Calculated properties

Formula  Space group  System  Method  Remark  Result
bare Ru(0001)  -  ordered monolayer of the carboxylic acid C19H38O2 (R-COOH → RCOO* + ½ H2, R = octadecyl), 3.97 molecules per nm², 1 per cell  rev-vdW-DF2  this kind of calculation missed its lab check; such changes were mostly too negative  change in work function on coating -1.71 eV
a-Ga-Zn-O (cation ratio Ga:Zn = 1:5)  -  O atom (neighbours Ga at 1.85 Å (which has 4 O), Zn at 1.91 Å (4 O), Zn at 1.93 Å (4 O)), pristine, quenched model 2, 1 eV broadening, energies calibrated against the measured ZnO peak  r2SCAN with a full core hole  such values missed their lab check; a learned potential made the glass  onset of the O K-edge absorption (where the cross-section reaches 0.25 Mb) 532.28 eV; centroid of the O K-edge absorption (over 528 to 548 eV) 538.86 eV; peak energy of the O K-edge absorption (1st of 3 peaks) 533.9 eV; peak energy of the O K-edge absorption (2nd of 3 peaks) 537.1 eV; peak energy of the O K-edge absorption (3rd of 3 peaks) 545.0 eV
sapphire (aluminium oxide)  -  Zn(Al)-F(O) associate, in the q = -2 charge state  r2SCAN  -  Bader charge of Al (one atom 1.9 Å from the defect's centre) 2.51 e; Bader charge of Al (one atom 2.1 Å from the defect's centre) 2.50 e; Bader charge of Al (one atom 2.4 Å from the defect's centre) 2.37 e; Bader charge of O (one atom 2.5 Å from the defect's centre) -1.65 e; Bader charge of O (mean over 2 atoms 2.6 Å from the defect's centre) -1.62 e; Bader charge of O (one atom 2.7 Å from the defect's centre) -1.68 e
rutile (titania)  -  Re(Ti), N↑ − N↓ equivalent to 0 μB at q = +3 and 1 μB at q = +2  r2SCAN  depends on the cell's size; this method missed its lab check  transition level above valence band (+3/+2) 1.37 eV; transition level below conduction band (+3/+2) 0.84 eV
breaking of the Si-N bond by F⁻(aq) in silicon nitride modeled as the cluster SiF3-N(SiH3)2  -  no further explicit waters, etchant at 1 mol/L, associative path  ωB97M-V/SMD//B3LYP-D4  this method missed its lab check; no saddle was found, so a constrained structure stands in for it; in ωB97M-V/SMD it lies below a neighboring minimum, so is no barrier from that side; with so few waters the separated reactants lie too high, so the etchant seems too reactive  Gibbs energy of the second transition state relative to the separated reactants (Si-N breaks, 25 °C) 47.9 kJ/mol
hydroxylated m-ZrO2(-111) surface at a bridging OH coverage of 4.5 nm⁻²  -  band of the O-H stretch of hydrogen-bonded OH bonded to two Zr (one mode per cell) at the reacting site after the step O-H* + HfCl4 → O-HfCl3* + HCl, simulation cell of 1.3 nm²  PBEsol  not checked against measurements; the product may have lower forms; rough, from few k-points  infrared intensity (per cell, summed over both in-plane directions) 550 km/mol
gaseous Mn(iPr-amd)2⁺  -  quintet, cation of: bis(N,N'-diisopropylacetamidinato)manganese  ωB97X-D3(BJ)  -  Hirshfeld charge on the Mn atom 0.55 e; least positive Hirshfeld charge on one N,N'-diisopropylacetamidinato ligand 0.21 e; most positive Hirshfeld charge on one N,N'-diisopropylacetamidinato ligand 0.23 e; Hirshfeld spin population on the Mn atom 3.75; lowest Hirshfeld spin population on one N,N'-diisopropylacetamidinato ligand 0.12; highest Hirshfeld spin population on one N,N'-diisopropylacetamidinato ligand 0.13
Ta monomer on Rh(110)  -  -  PBEsol  the adatom is metastable, as it's lower once it enters or rearranges the surface  energy change on exchange with a surface atom -0.731 eV
c-boron nitride  -  V(N)-Be(B) associate, charge -1, spin 1/2, about Cs symmetry, nucleus: B with 3 N at 1.54 to 1.57 Å, with the most spin  HSE06  -  quadrupole coupling eQVzz/h of ¹¹B -0.91 MHz; field-gradient asymmetry η 0.47; net spin on the atom (in its Voronoi cell) 0.514 electrons; net s spin on the atom (in its PAW sphere) 0.066 electrons; net p spin on the atom (in its PAW sphere) 0.280 electrons
reaction Sc(MeCp)3(g) + SiH3N(CH3)2(g) → ScSi(s) + 3 cyclo[C(CH2)CHCHCHCH](g) + CH3NCH2(g) + 7/2 H2(g)  -  -  RPBE//rev-vdW-DF2  this method missed its lab check, putting depositions too far uphill  electronic reaction energy 5.65 eV; reaction free energy with each gas at 1 bar (200 °C) 1.34 eV; reaction free energy with each gas at 1 bar (300 °C) 0.60 eV; reaction free energy with each gas at 1 bar (400 °C) -0.15 eV
cassiterite (stannic oxide)  -  In(Sn)-F(O) associate, minimum-energy configuration at every charge state  HSEsol  the supercell may bias an open shell's anisotropy; not checked against measurements  slope of the formation energy with tensile biaxial strain in the (001) plane (charge +1, Fermi level at the valence band top) -69 meV/%; slope of the formation energy with tensile strain under uniaxial stress along [100] (charge +1, Fermi level at the valence band top) -14 meV/%
Pt (platinum)  Fm-3m, no. 225  I trapped at a vacancy, nearest neighbors of I: 12 Pt  r2SCAN  run without spin, though r2SCAN would give the crystal moments  vibrational energy ħω of I in the fixed host (lowest of three modes) 8 meV; vibrational energy ħω of I in the fixed host (middle of three modes) 8 meV; vibrational energy ħω of I in the fixed host (highest of three modes) 8 meV
amorphous GeS2  -  reaction Ge-S + HBr → Ge-Br + H-S of one molecule with one Ge-S bond, at one 2.22 Å bond picked as typical, with the attacked Ge bonded to 4 S, and the leaving S to 2 Ge at an angle of 106° to the bond  transition-state theory on r2SCAN+rVV10  not checked against measurements; a learned potential made the glass; the highest of 2 saddles; no tunnelling or back reaction  log10 of the prefactor in s⁻¹ (including the zero-point term, 900 °C) 12.9
amorphous mixed oxide of indium, gallium and zinc in the atomic proportions 2:1:2  -  O atom (bonded to 1 Ga and 2 Zn; 3.50 Å from the defect) at an O vacancy (charge +2; the missing O was bonded to 2 In and 1 Zn; nearest metals In at 2.2 Å, In at 2.3 Å, Zn at 2.5 Å, Zn at 2.9 Å and Ga at 3.5 Å)  r2SCAN  such values missed their lab check; a learned potential made the glass  quadrupole coupling C_Q of ¹⁷O 4.16 MHz; field-gradient asymmetry η 0.25
attack of OH⁻, accompanied by N(CH3)4⁺, that cleaves the Si–Ge bond of SiH2(OH)-GeH3 (a molecular model of SiGe) in water  -  3 additional explicit water molecules, 1 M preassociated etchant, associative pathway  ωB97M-V/C-PCM//B3LYP-D4  this method missed its lab check  Gibbs energy of the reactant complex relative to the separated reactants (25 °C) -26.9 kJ/mol; Gibbs energy of the first transition state relative to the separated reactants (Si-O forms and H transfer, 25 °C) 26.4 kJ/mol; Gibbs energy of the first intermediate relative to the separated reactants (adduct, 25 °C) -20.9 kJ/mol; Gibbs energy of the second transition state relative to the separated reactants (Si-Ge breaks, 25 °C) -17.8 kJ/mol; Gibbs energy of the second intermediate relative to the separated reactants (with the bond broken and a new group on the center, 25 °C) -60.8 kJ/mol; Gibbs energy of the third transition state relative to the separated reactants (H transfer, 25 °C) -40.5 kJ/mol
ordered Hf0.5Zr0.5O2  P-1, no. 2  Cd(Zr), alloy with ordered site occupancies  r2SCAN  -  distance from the Cd atom to its nearest neighbour, O (charge -1) 2.16 Å; displacement of the Cd atom from the lattice site (charge -1) 0.08 Å
monoclinic gallia  -  Ca(Ga)-Be(Ga) associate, charge -1, spin 1/2, on the Ga site with 4 O at a mean 1.84 Å and the Ga site with 6 O at a mean 2.00 Å, about C1 symmetry, nucleus: Ca with 6 O at 2.15 to 2.35 Å, part of the defect, 2.33 Å from the atom with the most spin  PBEsol on HSE06 geometries  -  quadrupole coupling eQVzz/h of ⁴³Ca -3.64 MHz; net spin on the atom (in its Voronoi cell) 0.000 electrons
4H-carborundum  P63mc, no. 186  F(i), 4H host, 1×10²⁰ defects per cm³ in charge state +1, scattering by free electrons and holes omitted  PBEsol (partly with r2SCAN force constants) + T-matrix and Boltzmann transport  the same calculation in r2SCAN missed its lab check on dopants that give free carriers; the defect's scattering is probably a little low; rough, as an atom is too loosely held to be harmonic  mean phonon-defect scattering rate from the force-constant change alone (2 THz) 0.050 ns⁻¹; mean phonon-defect scattering rate from the force-constant change alone (3 THz) 0.42 ns⁻¹; mean phonon-defect scattering rate from the force-constant change alone (4 THz) 4.2 ns⁻¹; mean phonon-defect scattering rate from the force-constant change alone (6 THz) 67 ns⁻¹; mean phonon-defect scattering rate from the force-constant change alone (8 THz) 91 ns⁻¹; mean phonon-defect scattering rate from the force-constant change alone (12 THz) 58 ns⁻¹
GaN (gallium(III) nitride)  -  Zn(Ga)-Si(Ga) associate, charge 0, C1 symmetry, local vibrational mode: the highest of 8, mainly a stretch of N-Si  r2SCAN  -  isotope shift of the harmonic wavenumber (³⁰Si in place of ²⁸Si at the defect's Si) -6.4 cm-1; isotope shift of the harmonic wavenumber (¹⁵N in place of ¹⁴N at an N 1.74 Å from the defect's Si) -18.1 cm-1
V_N + 2H defect close to the interface of Si3N4 on the polar faces of GaN  -  1.5 Å into amorphous Si3N4 from interface 1 (Ga face, (0001), of GaN)  HSE06  one site in one model; one charge is only metastable; its rebonding leaves an atom further out short of a bond; this method missed its lab check  transition level above valence band of GaN (+1/0) 3.30 eV
amorphous mixed oxide of indium, gallium and zinc in the atomic proportions 1:4:1  -  O atom (bonded to 1 In, 2 Ga and 1 Zn at 1.84 to 2.23 Å), melt-quench model no. 4, without defects  HSE06 on r2SCAN geometries  such values missed their lab check; a learned potential made the glass  quadrupole coupling C_Q of ¹⁷O 2.52 MHz
a-Ga-Zn-O (cation ratio Ga:Zn = 1:2)  -  O atom (bonded to 3 Ga at 1.84 to 2.03 Å), melt-quench model no. 4, without defects  HSE06 on r2SCAN geometries  such values missed their lab check; a learned potential made the glass  quadrupole coupling C_Q of ¹⁷O 5.02 MHz
first intermediate in the aqueous cleavage of the Ge-Ge bond of GeH(OH)2-GeH3 (a cluster model of germanium) by HF2⁻ with NH4⁺  -  3 further explicit waters, etchant at 1 mol/L, its parts already together, associative path; at this point: adduct  B3LYP-D4/C-PCM  -  Ge-Ge distance (bond to the leaving group) 2.434 Å; Ge-F distance (new bond) 1.995 Å; angle between the new bond and the bond to the leaving group 89 degrees
substitutional Ga on the Ru site in amorphous Ru50Ti50  -  mean across local environments, one per site  r2SCAN  a learned potential made the glass  Bader charge of Ga -0.54 e; Bader volume of Ga 16.5 Å³; magnetic moment of Ga 0 μB; distance from Ga to its nearest atom 2.53 Å
Ge,Ti-codoped polar orthorhombic ZrO2 (Pca2₁) with 6.25% Ge and 6.25% Ti on the cation sites  -  unstressed, a single quasi-random Zr28Ge2Ti2O64 supercell, uniform P reversal in which polar and spacer layers trade places  HSE06 on r2SCAN+rVV10 geometries  the polar phase is strongly distorted  computed band gap (at the transition state) 4.85 eV
SiH3Cl* → SiH3* + Cl* on Co/Si-terminated CoSi(100) with 2.6 acac per nm²  -  1.56 nm² cell, acac: acetylacetonate  harmonic transition-state theory on optB88-vdW//rev-vdW-DF2  the same calculation in rev-vdW-DF2 missed its lab check on clean surfaces' barriers; the barrier may be too high, as the path starts above the reactants' lowest state  log10 of the forward rate constant in s⁻¹ (200 °C) 5.7; log10 of the forward rate constant in s⁻¹ (300 °C) 6.9; log10 of the forward rate constant in s⁻¹ (400 °C) 7.8; log10 of the backward rate constant in s⁻¹ (300 °C, per site at unit coverages) 7.3; log10 of the reaction probability per collision from the gas (300 °C, if the layer doesn't block it) -5.1
amorphous mixed oxide of indium, gallium and zinc in the atomic proportions 3:2:1  -  In atom (bonded to 5 O at 2.05 to 2.26 Å), melt-quench model no. 8, without defects  HSE06 on r2SCAN geometries  such values missed their lab check, which had only other elements; a learned potential made the glass  quadrupole coupling C_Q of ¹¹⁵In -146 MHz
ordered Mg0.125Zn0.875Se  F-43m, no. 216  Hf(Zn), chemically ordered alloy, 4b site, 4 Se neighbors, mean bond length 2.47 Å  r2SCAN  -  Bader charge of the Hf atom (defect charge +2) 2.06 e
otherwise clean Si(111)-2×2 with adatoms  -  band of the Ge-H stretch of GeH bonded to three Si (one mode per cell) at the reacting site before the step H* + H* → H2(g) (at an adatom and the nearest rest atom (Si-H and Ge-H)), 1.5 nm² cell  rev-vdW-DF2  -  harmonic wavenumber 1978 cm-1
the reaction NiCl2* + Si* → NiCl* + SiCl* on Ni(111)  -  -  rev-vdW-DF2  this method puts whole depositions too far uphill  reaction energy (each species adsorbed separately) 0.13 eV
single Hf adatom on clean TiC(100)  -  -  transition-state theory on rev-vdW-DF2 with r2SCAN+rVV10's prefactor  the same calculation in r2SCAN+rVV10 missed its lab check on barriers  rate per path of hopping in the easiest direction (25 °C) 6000 s⁻¹; rate per path of hopping in the easiest direction (100 °C) 410000 s⁻¹; rate per path of hopping in the easiest direction (250 °C) 5.1e+07 s⁻¹; rate per path of hopping in the easiest direction (400 °C) 7.5e+08 s⁻¹
chlorinated m-HfO2(-111) with 9.2 Cl/nm²  -  ligand transfer Cl* + Hdmae → dmae* + HCl (dmae = 2-dimethylaminoethoxide), which hands dmae to a top Hf atom (originally bonded to 4 O and 3 Cl), cell area 1.31 nm²  r2SCAN+rVV10  not checked against measurements; a far lower form of the product probably exists; includes the strain of a crowded layer  reaction energy (from the separated reactants to the separated products) -0.68 eV; reaction energy (from the separated reactants to the adsorbed products, before desorption) -0.99 eV; desorption energy of the gaseous product 0.31 eV